Task: estimate the r2SCAN result for KSc6Zr2N9 (P6_3/mmc, no. 194).
Answer: density 4.63 g/cm3, energy above the convex hull of competing phases 5 meV/atom and cohesive energy (E_coh) 6.37 eV atom⁻¹

Q: What does r2SCAN give for LiZn5Ti12O30 (Amm2, no. 38)?
A: The density is 4.21 g/cm3, the energy above the convex hull of competing phases is 46 meV/atom, the cohesive energy (E_coh) is 6.01 eV atom⁻¹ and the Fermi-level density of states is 0.26 per eV per atom.

Q: What does r2SCAN give for PtCuBe2 (P4/mmm)?
A: The density is 10.83 g/cm3, the energy above the convex hull of competing phases is 48 meV/atom, the cohesive energy (E_coh) is 4.73 eV atom⁻¹ and the Fermi-level density of states is 0.29 per eV per atom.

Q: What does r2SCAN+rVV10 give for PdRuSbTe3 (P2_1, no. 4)?
A: The density is 8.58 g/cm3, the energy above the convex hull of competing phases is 54 meV/atom, the cohesive energy (E_coh) is 3.92 eV atom⁻¹ and the Fermi-level density of states is 0.37 per eV per atom.

Q: What does r2SCAN give for minium (Pb3O4)?
A: The density is 8.67 g/cm3, the energy above the convex hull of competing phases is -26 meV/atom and the cohesive energy (E_coh) is 4.00 eV atom⁻¹.
Experiment gives Pb3O4 (P42/mbc) a density of 8.925 g/cm³ and a cohesive energy of 3.3927 eV per atom (tetragonal, 0 K).

Task: estimate the r2SCAN result for Mn4AlBi2Sb2 (P42/m).
Answer: density 7.41 g/cm3, energy above the convex hull of competing phases 114 meV/atom, cohesive energy (E_coh) 2.98 eV atom⁻¹ and Fermi-level density of states 0.30 per eV per atom

Task: estimate the r2SCAN result for Ag2BeSiO4 (Pc, no. 7).
Answer: density 5.87 g/cm3, energy above the convex hull of competing phases 15 meV/atom and cohesive energy (E_coh) 5.11 eV atom⁻¹

Task: estimate the r2SCAN+rVV10 result for La4Si3 (I-43d, no. 220).
Answer: density 5.28 g/cm3, energy above the convex hull of competing phases -13 meV/atom, cohesive energy (E_coh) 5.25 eV atom⁻¹ and Fermi-level density of states 0.03 per eV per atom

Q: What does r2SCAN give for Sc2CI (P6_3/mmc, no. 194)?
A: The density is 5.02 g/cm3, the energy above the convex hull of competing phases is 23 meV/atom, the cohesive energy (E_coh) is 5.13 eV atom⁻¹ and the Fermi-level density of states is 0.66 per eV per atom.

Q: What does r2SCAN+rVV10 give for RbAl7O2N6 (Pnma, no. 62)?
A: The density is 3.56 g/cm3, the energy above the convex hull of competing phases is 61 meV/atom and the cohesive energy (E_coh) is 5.75 eV atom⁻¹.

Q: What does r2SCAN+D4 give for V2O5 (I4/m, no. 87)?
A: The density is 2.92 g/cm3.
Measurements on V2O5 (Pmmn) find a density of 3.357 g/cm³.

Q: What does r2SCAN+rVV10 give for rock-salt YN?
A: The density is 5.87 g/cm3, the energy above the convex hull of competing phases is -345 meV/atom and the cohesive energy (E_coh) is 6.61 eV atom⁻¹.
In experiments on it, the density is 5.887 g/cm³ (X-ray) and the cohesive energy is 1197 kJ/mol (heats of formation).